First-principles data

When Pb2HfTiO6 (space group P4mm, no. 99) is calculated with PBEsol, the hole effective mass mh* harmonically averaged over directions is 0.532 m_e.
When LiBGeO4 (space group I-4, no. 82) (+2.4% biaxial strain parallel to (001), zero out-of-plane strain) is calculated with r2SCAN+D3(BJ) (remark: doubtful), the hole effective mass mh* harmonically averaged over directions is 3.164 m_e.
We ran LDA on Li2CdSiSe4 (space group I-4, no. 82) (+2.4% biaxial strain parallel to (001), zero out-of-plane strain) and found that its hole effective mass mh* harmonically averaged over directions is 0.865 m_e.
When SnGeSSe (space group Pmc21) is calculated with LDA, the hole effective mass mh* harmonically averaged over directions is 0.307 m_e.
When GeSi3O8 (space group C2/m) (+2% biaxial strain in the (010) plane, other dimensions held) is calculated with r²SCAN, the hole effective mass mh* harmonically averaged over directions is 1.333 m_e and the average in-plane stress (tensile positive) is 10.70 GPa.
When MgPbZn3S5 (space group R3m) is calculated with LDA (remark: doubtful), the hole effective mass mh* harmonically averaged over directions is 0.528 m_e.
We ran MS2 on Na2LiInP2 (space group P-4m2, no. 115) and found that its hole effective mass mh* harmonically averaged over directions is 0.305 m_e.
When tetragonal Ruddlesden-Popper Sr3Hf2O7 (biaxially strained by -0.8% in the (001) plane) is calculated with r²SCAN, the hole effective mass mh* harmonically averaged over directions is 1.437 m_e, the strain energy is 1.976 meV per atom and the average in-plane stress (tensile positive) is -2.747 GPa.
When Ga5AlP3As3 (space group Cm, no. 8) (+2% axial strain along [100] at fixed cross-section) is calculated with PBEsol, the hole effective mass mh* harmonically averaged over directions is 0.155 m_e, the strain energy is 3.298 meV per atom and the axial stress under uniaxial loading (tensile positive) is 2.445 GPa.
When InGaO3 II (biaxially strained by +2% in the (0001) plane) is calculated with PBE, the hole effective mass mh* harmonically averaged over directions is 1.511 m_e.
When Na2SO4-V (+4.5% biaxial strain parallel to (001), zero out-of-plane strain) is calculated with PBEsol (remark: doubtful), the hole effective mass mh* harmonically averaged over directions is 7.477 m_e.
We ran PBE on a two-dimensional structure of As2SeS2 and found that its hole effective mass mh* harmonically averaged over directions is 0.867 m_e.